Computed values

monoclinic hafnium(IV) oxide (No. 14), Hf-site Rh (RhHf), overall spin moment 0 μB when the defect charge is -3, 1 μB when it is -4, metastable arrangement when it is -3 by DD-r2SCAN (remark: a lower electronic state was found; one charge is never the lowest (negative U); such values missed their lab check) -> vertical photoionization energy (electron release from charge -4) 2.87 eV